First-principles data

compound & space group & system & theory & result & expt. \\
\hline
LaCuSeS & Pmmn & - & DFT-r2SCAN & calculated density 5.68 g/cm^3; energy above the convex hull of competing phases 74 meV per atom; E$_{coh}$ per atom 4.89 eV atom⁻¹ & - \\
ZnAl$_{2}$TaS$_{6}$ & Cm & - & r2SCAN+rVV10 & calculated density 4.45 g/cm^3; energy above the convex hull of competing phases 25 meV per atom; E$_{coh}$ per atom 4.79 eV atom⁻¹; electronic DOS g(E$_{F}$) 0.05 per eV per atom & - \\
HfAl$_{3}$Si & P-4m2 & nonmagnetic calculation & DFT-r2SCAN & calculated density 5.66 g/cm^3; E$_{coh}$ per atom 4.63 eV atom⁻¹; electronic DOS g(E$_{F}$) 0.226 per eV per atom & - \\
Na$_{4}$WSe$_{4}$S & P-1 & - & DFT-r2SCAN & calculated density 3.80 g/cm^3; energy above the convex hull of competing phases 32 meV per atom; E$_{coh}$ per atom 3.51 eV atom⁻¹ & - \\
MoO2 & Pbcn & no spin & r2SCAN+rVV10 & calculated density 6.62 g/cm^3; E$_{coh}$ per atom 6.01 eV atom⁻¹; electronic DOS g(E$_{F}$) 0.28 per eV per atom & MoO2 (P21/c): cohesive energy = 6.03 eV per atom (atomization enthalpy at 298 K, from measured heats, thermochemical cycle); MoO2 (rutile-type): density = 6.47 g/cm³ \\
CuGa$_{2}$Si$_{2}$N$_{5}$ & P-6m2 & - & DFT-r2SCAN & calculated density 4.93 g/cm^3; energy above the convex hull of competing phases 337 meV per atom; E$_{coh}$ per atom 4.81 eV atom⁻¹ & - \\
CsLiMgH4 & R3m & - & DFT-r2SCAN & calculated density 2.76 g/cm^3; energy above the convex hull of competing phases 33 meV per atom; E$_{coh}$ per atom 2.24 eV atom⁻¹ & - \\
K$_{2}$AuBi & Cmcm & - & r2SCAN+rVV10 & calculated density 5.84 g/cm^3; energy above the convex hull of competing phases -24 meV per atom; E$_{coh}$ per atom 2.53 eV atom⁻¹ & - \\
Pd$_{2}$HfO$_{5}$ & P2/m & - & DFT-r2SCAN & calculated density 8.31 g/cm^3; energy above the convex hull of competing phases 115 meV per atom; E$_{coh}$ per atom 5.22 eV atom⁻¹; electronic DOS g(E$_{F}$) 0.19 per eV per atom & - \\
NiBTe$_{3}$ & P-3m1 & - & r2SCAN+rVV10 & calculated density 6.53 g/cm^3; energy above the convex hull of competing phases 100 meV per atom; E$_{coh}$ per atom 3.79 eV atom⁻¹; electronic DOS g(E$_{F}$) 0.42 per eV per atom & - \\
GeSi$_{2}$N$_{4}$ & Pnma & - & DFT-r2SCAN & calculated density 3.87 g/cm^3; E$_{coh}$ per atom 5.43 eV atom⁻¹ & - \\
Cu$_{2}$RuWO$_{6}$ & P-1 & - & DFT-r2SCAN & calculated density 7.76 g/cm^3; energy above the convex hull of competing phases 68 meV per atom; E$_{coh}$ per atom 5.28 eV atom⁻¹; electronic DOS g(E$_{F}$) 0.10 per eV per atom & - \\